First-principles data

Q: What does WC give for a free-standing 2D crystal of HfSnS2Se2?
A: The workfunction is 6.06 eV.

Q: What does r2SCAN give for a free-standing 2D crystal of SnHfSe2Te2 (in the unit cell of HfTiSe2Te2) (remark: doubtful)?
A: The workfunction is 5.17 eV.

Q: What does PBEsol give for a sheet of TiSnS4 (remark: doubtful)?
A: The workfunction is 6.41 eV.

Q: What does PBEsol give for a free-standing 2D crystal of ReWSe4?
A: The workfunction is 4.32 eV.

Q: What does PBE give for a free-standing 2D crystal of VNb2Mo3S12 (+3% in-plane biaxial strain)?
A: The workfunction is 6.10 eV.

Task: estimate the rVV10 result for a free-standing 2D crystal of TaAsBr (remark: doubtful).
Answer: workfunction 4.03 eV

Task: estimate the HSE06 result for a free-standing 2D crystal of PbSTe (remark: doubtful: this k-mesh is coarse for a metal).
Answer: workfunction 5.65 eV

Q: What does LDA give for a free-standing 2D crystal of FeS (in the unit cell of FeSe) (remark: doubtful)?
A: The workfunction is 5.10 eV.

Task: estimate the rev-vdW-DF2 result for a free-standing 2D crystal of GeSc2Te4 (remark: doubtful).
Answer: workfunction 5.05 eV

Q: What does PBE give for a free-standing 2D crystal of NbWS3Se (in-plane uniaxial ε = +1.5%, ⊥ shortest lattice translation, other dimensions kept constant) (remark: doubtful)?
A: The workfunction is 5.84 eV.

Task: estimate the RPBE result for a free-standing 2D crystal of GaIn2Se4 (+1.5% in-plane biaxial strain) (remark: doubtful).
Answer: workfunction 3.97 eV

Q: What does AM05 give for a sheet of FeCl2?
A: The workfunction is 5.34 eV.

Q: What does LDA give for a free-standing 2D crystal of ReMoS4 (+1% uniaxial strain along the shortest lattice vector, other dimensions fixed)?
A: The workfunction is 4.71 eV.

Q: What does revPBE give for a sheet of TaWTe4 (+2% biaxial strain in its plane)?
A: The workfunction is 4.66 eV.

Task: estimate the MS2 result for a free-standing 2D crystal of WTe2 (in-plane uniaxial ε = +1%, ⊥ shortest lattice translation).
Answer: workfunction 4.54 eV

Task: estimate the LDA result for a sheet of ZrSnP2Cl2 (remark: doubtful).
Answer: workfunction 5.50 eV